At the DFT-PBEsol level, Ge1 In1 Mn2 in P4/mmm, tetragonal shows a formation energy per atom of 0.1 eV per atom.
According to optB88-vdW, F3 Li3 Mo1 Se3 in R3, rhombohedral has a formation energy per atom of -1.8 eV per atom.
At the DFT-HSE06 level, Ni1 Rh2 in Immm, orthorhombic (remark: doubtful: it includes the strain energy of another functional's geometry) shows a formation energy per atom of 0.1 eV per atom.
According to DFT-HSE06, Rb2 S4 Sn1 Th1 in P2/m, monoclinic has a formation energy per atom of -1.5 eV per atom.
According to vdW-DF-cx, Ag1 Ca1 F4 in I4/mcm, tetragonal (remark: doubtful: it includes the strain energy of another functional's geometry) has a formation energy per atom of -2.6 eV per atom.
At the RPA@r2SCAN level, magnesium germanium nitride (MgGeN2) in P3m1, trigonal shows a formation energy per atom of -0.5 eV per atom.
According to vdW-DF2, Cu1 N1 Sc1 Y2 in P4/mmm, tetragonal has a formation energy per atom of -0.8 eV per atom.
At the DFT-r2SCAN level, PtAg in P-6m2 shows a formation energy per atom of -0.1 eV per atom.
At the DFT-PBEsol level, ordered InAs0.75P0.25 in Cm, monoclinic shows a formation energy per atom of -0.2 eV per atom.
According to DFT-PBEsol, Ba2 S1 Se1 Te2 in P1, triclinic has a formation energy per atom of -1.3 eV per atom.
At the DFT-PBEsol level, Na5 P1 S1 in P4/mmm, tetragonal shows a formation energy per atom of -0.6 eV per atom.
At the PET-OMAD-S (machine-learned potential) level, ordered GaAs0.2Sb0.8 in Cm, monoclinic shows a formation energy per atom of -0.2 eV per atom.
According to DFT (LDA), Pd2Ni2GeSi in P4mm (remark: doubtful: it includes the strain energy of another functional's geometry) has a formation energy per atom of -0.6 eV per atom.
According to MS2, As2 Ca1 Ni2 Y1 in P-3m1, trigonal (remark: doubtful: it includes the strain energy of another functional's geometry) has a formation energy per atom of -0.9 eV per atom.
According to DFT-r2SCAN, As4 B2 In5 Sb3 in R3m, rhombohedral has a formation energy per atom of 0.1 eV per atom.
At the PET-OMAD-S (machine-learned potential) level, Mo2 Nb1 Ru1 in Imm2, orthorhombic shows a formation energy per atom of 0.0 eV per atom.
At the DFT-PBEsol level, Be2 Mg2 Se1 Te3 in P-4m2, tetragonal shows a formation energy per atom of -0.6 eV per atom.
According to DFT-PBEsol, Ag1 Au3 Ca2 Mg2 Zn2 in C2, monoclinic has a formation energy per atom of -0.5 eV per atom.
According to vdW-DF2, In1 Te2 Y1 in R3m, rhombohedral has a formation energy per atom of -1.1 eV per atom.
At the PET-OMAD-S (machine-learned potential) level, AlGa2P2Sb in Cm shows a formation energy per atom of -0.3 eV per atom.
According to PET-MAD-S 1.6 (machine-learned potential), Ba4P2IBr in P2/m has a formation energy per atom of -1.9 eV per atom.
According to rev-vdW-DF2, LaLu3S8 in P1 (remark: doubtful: it includes the strain energy of another functional's geometry) has a formation energy per atom of -1.9 eV per atom.
According to DFT-HSE06, CdSnGeO4 in Pmc21 has a formation energy per atom of -1.2 eV per atom.
At the PET-MAD-S 1.6+D3(BJ) (machine-learned potential) level, Ca4TeSe3 in R-3m shows a formation energy per atom of -2.3 eV per atom.
According to PET-OMAD-S (machine-learned potential), ordered Ga0.625Al0.375P in R3m, rhombohedral has a formation energy per atom of -0.5 eV per atom.
According to DFT (LDA), Cd1 Li1 N1 in R3m, rhombohedral has a formation energy per atom of -0.4 eV per atom.
At the DFT-r2SCAN level, Ge3 Ni2 Pt1 in P4/mmm, tetragonal shows a formation energy per atom of 0.0 eV per atom.
According to DFT-r2SCAN, scandium orthoarsenate (ScAsO4) in Cmmm, orthorhombic has a formation energy per atom of -2.4 eV per atom.
According to DFT (LDA), S6 Ti1 Zr2 in C2/m, monoclinic (remark: doubtful: it includes the strain energy of another functional's geometry) has a formation energy per atom of -1.6 eV per atom.
At the vdW-DF-C09 level, TaAu3Zn2 in P4/mmm (remark: doubtful: it includes the strain energy of another functional's geometry) shows a formation energy per atom of -0.2 eV per atom.
According to PET-OMAD-S (machine-learned potential), Hg3 Se2 Te1 in P3m1, trigonal has a formation energy per atom of -0.2 eV per atom.
According to DFT (LDA), Hg3 S1 Se2 in P3m1, trigonal has a formation energy per atom of -0.2 eV per atom.